Computed values

Q: What does r2SCAN meta-GGA give for hafnium diffusion by exchange with a vacancy in Ta (Im3̄m) (replacing tantalum, with a tantalum-site vacancy as its partner) (remark: this method missed its lab check on differences between solutes)?
A: The activation energy of diffusion with equilibrium vacancies is 3.53 eV and the activation energy of diffusion at a fixed vacancy concentration is 0.36 eV.

Q: What does optB86b-vdW on r²SCAN geometries give for Be migration by the vacancy mechanism in W2C (P-31m) (on W's site, paired with a vacancy of W, rich limits set by the pure elements or spontaneous vacancies, ignoring other compounds) (remark: the same calculation in r2SCAN missed its lab check; diffusion in real samples may be far faster)?
A: The activation energy of diffusion with equilibrium vacancies (W-rich) is 4.00 eV and the activation energy of diffusion with equilibrium vacancies (C-rich) is 3.92 eV.

Task: estimate the PBEsol on r²SCAN geometries result for beryllium diffusion by exchange with a vacancy in AlRu (Pm3̄m) (Al sublattice, paired with V_Al, rich limits at the elemental references or the onset of spontaneous vacancy formation, other compounds not considered) (remark: the same calculation in r2SCAN missed its lab check; an upper bound; the vacancy wasn't relaxed in its final electronic state; diffusion in real samples may be far faster).
Answer: activation energy of diffusion with equilibrium vacancies (Ru-rich) 5.60 eV and activation energy of diffusion with equilibrium vacancies (Al-rich) 6.85 eV

Q: What does RPBE on r²SCAN geometries give for zinc diffusion by exchange with a vacancy in Ni₂Si (Pnma) (Ni-substitutional, in a pair with V_Ni, axes chosen so that c > a > b, rich limits at Δμi = 0 or zero vacancy formation energy, whichever is reached first, without other compounds) (remark: the same calculation in r2SCAN missed its lab check; diffusion in real samples may be far faster)?
A: The activation energy of diffusion with equilibrium vacancies (Ni-rich) is 1.99 eV and the activation energy of diffusion with equilibrium vacancies (Si-rich) is 1.22 eV.

Q: What does RPBE on r²SCAN geometries give for cobalt diffusion by exchange with a vacancy in Al₃Ni₂ (P3̄m1) (Al sublattice, paired with V_Al, rich limits at the elemental references or the onset of spontaneous vacancy formation, other compounds not considered) (remark: the same calculation in r2SCAN missed its lab check; an upper bound; diffusion in real samples may be far faster)?
A: The activation energy of diffusion with equilibrium vacancies (Ni-rich) is 2.50 eV and the activation energy of diffusion with equilibrium vacancies (Al-rich) is 3.49 eV.

Task: estimate the r2SCAN meta-GGA result for ruthenium vacancy migration in Al₃Ru₂ (I4/mmm) (self-diffusion, chemical potentials bounded by the elemental phases or spontaneous vacancy formation, competing compounds not considered) (remark: this method missed its lab check; diffusion in real samples may be far faster).
Answer: activation energy of diffusion with equilibrium vacancies (Ru-rich) 5.73 eV and activation energy of diffusion with equilibrium vacancies (Al-rich) 3.81 eV

Task: estimate the PBEsol on r²SCAN geometries result for antimony diffusion by exchange with a vacancy in Ag (Fm3̄m) (replacing silver, with a silver-site vacancy as its partner) (remark: the same calculation in r2SCAN missed its lab check on differences between solutes).
Answer: activation energy of diffusion with equilibrium vacancies 1.60 eV and activation energy of diffusion at a fixed vacancy concentration 0.61 eV

Task: estimate the PBEsol on r²SCAN geometries result for vanadium diffusion by exchange with a vacancy in NbSi₂ (P6₂22) (Nb sublattice, paired with V_Nb, rich limits at the elemental references or the onset of spontaneous vacancy formation, other compounds not considered) (remark: the same calculation in r2SCAN missed its lab check; an upper bound; diffusion in real samples may be far faster).
Answer: activation energy of diffusion with equilibrium vacancies (Nb-rich) 8.71 eV and activation energy of diffusion with equilibrium vacancies (Si-rich) 6.73 eV